Computed values

Ir3Nb (space group Pm-3m, no. 221), Mg-for-Ir substitution, dopant: Mg, 2.08% by r2SCAN => near-Fermi-level density of states (DOS, window half-width ≈ 0.4 eV) 0.381 states/eV per atom
Ag3In8Zn (space group Pm-3m, no. 221), (1 1 1) surface, film thickness 3.8 Å by PBEsol (remark: doubtful) => near-Fermi-level density of states (DOS, window half-width ≈ 0.2 eV) 0.220 states/eV per atom
AgAuBInSe4 (space group I-4, no. 82) by SCAN+rVV10 (remark: doubtful: the cell and its end members may not have kept one structure) => energy relative to the composition-weighted average of Ag2InBSe4 and Au2InBSe4 in their I-4 forms -3.243 meV/atom
MnSn4Te5 (space group I4, no. 79), neutral Cu at an interstitial site, 30-atom simulation cell by HISS (remark: not the ground state; doubtful: the moment doesn't fit the electron count, so bands are partly filled on this k-mesh) => calculated gap between the highest occupied and lowest unoccupied levels 0.000 eV, net spin magnetisation per cell 15.5 Bohr magnetons, max. atomic spin moment m_s 4.684 Bohr magnetons
Au4Rh (space group I4/m, no. 87), (1 1 0) surface, film thickness 13.5 Å by HSEsol => calculated electronic band gap 0.00 eV
ordered Mg0.5Zn0.5Zr2 (space group P4/mmm, no. 123), (1 1 0) surface, film thickness 6.6 Å by PBEsol => γ_surf 1.63 J m-2
Mo3S6Se2V (space group P3m1, no. 156), neutral S vacancy (site 3 of 6), 36-site supercell, all Δμ = 0 relative to the elemental phases by HSE06+D3(BJ) (remark: doubtful: it includes the strain energy of another functional's geometry) => formation energy E_f 3.93 eV
body-centered cubic V, Sc at a substitutional site, 1 in every 32 substituted by r2SCAN => length of lattice vector a 3.002 Å, mean distance between the dopant and its 8 nearest neighbours 2.724 Å, change in cell volume per atom 1.964 %
Br4CsGa (space group Pnma, no. 62), neutral Br vacancy (site 1 of 3), 24-atom simulation cell by BEEF-vdW => calculated largest energy gap near the Fermi level 1.425 eV, calculated gap between the highest occupied and lowest unoccupied levels 0.576 eV
GaInN4Sc2 (space group Pmmm, no. 47), As-for-N substitution (next to 2 Ga and 4 Sc), 1 in every 16 substituted by r2SCAN => length of lattice vector a 3.237 Å, length of lattice vector b 4.529 Å, length of lattice vector c 6.461 Å, mean distance between the dopant and its 6 nearest neighbours 2.445 Å, change in cell volume per atom 5.207 %
IrO4Ru (space group I4_1md, no. 109) by PBEsol => E_form -1.01 eV per atom
Sr5AgO6 (space group C2/m), (010) surface, 15.8 Å film by r2SCAN+D4 => work function Φ 1.92 eV
Mo3Ga4 (space group Immm) by HSE06 (remark: doubtful: it includes the strain energy of another functional's geometry) => E_form 0.06 eV per atom
Cu4La3SbO4S2Se2 (space group I4mm) by vdW-DF-cx (remark: doubtful: it includes the strain energy of another functional's geometry) => energy relative to the composition-weighted average of Cu2Sb2O2SSe and Cu2La2O2SSe in their P4mm forms -6.383 meV/atom
Al5InP4Sb2 (space group P1, no. 1) by HSE06 => calculated largest energy gap near the Fermi level 1.220 eV, calculated gap between the highest occupied and lowest unoccupied levels 1.220 eV
CrRu3 (space group P-6m2, no. 187), (11-20) surface, film thickness 4.0 Å by r2SCAN+rVV10 (remark: doubtful) => near-Fermi-level density of states (DOS, window half-width ≈ 0.2 eV) 1.202 states/eV per atom
CrIrNi (space group P2_1/m, no. 11) by PET-OMat-S (machine-learned potential) => frequency of the lowest Γ-point optical mode (negative values denote imaginary frequencies) 117.0 cm⁻¹
Co6Cu5Ru (space group Pm, no. 6), neutral Cu vacancy (next to 5 Co and 7 Cu), 48-site supercell, all Δμ = 0 relative to the elemental phases by r2SCAN => formation energy E_f 1.23 eV
ZrTi5N (space group Cm) by BEEF-vdW => near-Fermi-level density of states (DOS, window half-width ≈ 0.4 eV) 1.062 states/eV per atom, energy relative to the composition-weighted average of Zr6N and Ti6N in their P-31m forms 26.71 meV/atom
RhAuCu14 (space group Amm2) by PBEsol => near-Fermi-level density of states (DOS, window half-width ≈ 0.4 eV) 0.393 states/eV per atom
NbPd (space group C2/m), (100) surface, 9.1 Å film by r2SCAN+SOC => near-Fermi-level density of states (DOS, window half-width ≈ 0.2 eV) 0.940 states/eV per atom
GaNi2Ti (space group P4/mmm, no. 123), (1 1 0) surface, film thickness 6.4 Å by PBEsol => calculated electronic band gap 0.00 eV
chalcopyrite AgAlS2, Re-for-Ag substitution, 1 in every 8 substituted by PBEsol => net spin magnetisation per cell 2 Bohr magnetons
Hf3S4Se2, vanadium-for-Hf substitution in a sheet, 1 in every 12 substituted by HSE06 => electron affinity χ 5.41 eV